Computed values

1. alpha-Sr2VO4 in I4/mmm, tetragonal: r2SCAN+rVV10 average DOS within approximately ±0.2 eV of the Fermi level 0.281 states/eV per atom, spin polarization around the Fermi energy 96.73 %, largest on-site spin moment 0.856 μ_B
2. Bi2 Sn1 Zr6 in P-62m, hexagonal, (10-10) surface plane, slab thickness = 6.7 Å: DFT-PBEsol average DOS within approximately ±0.2 eV of the Fermi level 1.328 states/eV per atom
3. Y2Hf2N3 in C2/m: DFT-r2SCAN average DOS within approximately ±0.2 eV of the Fermi level 0.310 states/eV per atom
4. Zr2Ge, (101) film, about 10 Å thick: DFT-r2SCAN average DOS within approximately ±0.2 eV of the Fermi level 0.696 states/eV per atom
5. C2 Cu1 Ga1 Nb4 in P-6m2, hexagonal, (11-20) surface plane, slab thickness = 4.7 Å: DFT-r2SCAN average DOS within approximately ±0.2 eV of the Fermi level 0.490 states/eV per atom
6. Ag1 Pt1 in P4/nmm, tetragonal, (110) surface plane, slab thickness = 5.9 Å: mBEEF average DOS within approximately ±0.2 eV of the Fermi level 0.763 states/eV per atom
7. CrRh2Te4 in C2/m, (110) surface, 7.5 Å film: DFT-r2SCAN average DOS within approximately ±0.2 eV of the Fermi level 0.341 states/eV per atom, spin polarization around the Fermi energy 52.97 %, largest on-site spin moment 3.659 μ_B
8. Fe2 O3 Pr2 Se2 in I4/mmm, tetragonal: PBEsol+SOC average DOS within approximately ±0.2 eV of the Fermi level 2.301 states/eV per atom, largest on-site spin moment 3.008 μ_B, maximum absolute local orbital moment 1.884 μ_B
9. Ba1 Ga2 Mg1 Zn1 in I-4m2, tetragonal: DFT-r2SCAN average DOS within approximately ±0.2 eV of the Fermi level 0.410 states/eV per atom
10. Ir2 V1 in I4_1/amd, tetragonal, (101) surface plane, slab thickness = 7.4 Å: DFT-PBEsol average DOS within approximately ±0.2 eV of the Fermi level 0.951 states/eV per atom, largest on-site spin moment 0.000 μ_B
11. Cu1 In1 La1 in P-62m, hexagonal, (10-10) surface plane, slab thickness = 12.9 Å: DFT-r2SCAN average DOS within approximately ±0.2 eV of the Fermi level 0.741 states/eV per atom
12. Mo1 Ta1 in I4/mmm, tetragonal: r2SCAN+SOC average DOS within approximately ±0.2 eV of the Fermi level 0.600 states/eV per atom
13. Ir1 Na2 O4 in C2/m, monoclinic: TASK average DOS within approximately ±0.2 eV of the Fermi level 0.502 states/eV per atom, spin polarization around the Fermi energy 99.97 %, largest on-site spin moment 0.506 μ_B
14. Ta5Mo in Cmmm: N12 average DOS within approximately ±0.2 eV of the Fermi level 1.098 states/eV per atom
15. Zr2Ni3Sn2 in R3m: DFT-HSE06 average DOS within approximately ±0.2 eV of the Fermi level 0.255 states/eV per atom
16. Ba1 Ca1 La1 in P4/nmm, tetragonal: DFT-HSE06 average DOS within approximately ±0.2 eV of the Fermi level 1.088 states/eV per atom
17. Ni5 Ti1 in Cmmm, orthorhombic: MS-PBEl average DOS within approximately ±0.2 eV of the Fermi level 1.081 states/eV per atom
18. Al5 Ba1 Sc4 in P4/mmm, tetragonal, (101) surface plane, slab thickness = 13.6 Å: DFT-r2SCAN average DOS within approximately ±0.2 eV of the Fermi level 0.628 states/eV per atom
19. Co1 Cu2 Ni1 in P-6m2, hexagonal, (11-20) surface plane, slab thickness = 3.7 Å: DFT-PBEsol average DOS within approximately ±0.2 eV of the Fermi level 0.965 states/eV per atom, spin polarization around the Fermi energy -58.08 %, largest on-site spin moment 1.933 μ_B
20. Au1 In1 Sc1 Zn1 in F-43m, cubic: optB88-vdW (remark: doubtful) average DOS within approximately ±0.2 eV of the Fermi level 0.376 states/eV per atom, average band velocity magnitude at E_F 7.040 10⁵ m/s
21. Ta3WMo in C2/m, (010) surface, 6.8 Å film: DFT-PBEsol average DOS within approximately ±0.2 eV of the Fermi level 0.967 states/eV per atom
22. In2 Pd3 Zn1 in P4/mmm, tetragonal, (101) surface plane, slab thickness = 12.0 Å: EV93 average DOS within approximately ±0.2 eV of the Fermi level 0.378 states/eV per atom
23. Pd1 Se3 Sn1 in P2_1/m, monoclinic: r2SCAN+D3(BJ)-ATM average DOS within approximately ±0.2 eV of the Fermi level 0.388 states/eV per atom
24. Mg4IrPdIn2 in P-6m2, (11-20) surface, 9.2 Å film: DFT-r2SCAN (remark: doubtful) average DOS within approximately ±0.2 eV of the Fermi level 0.494 states/eV per atom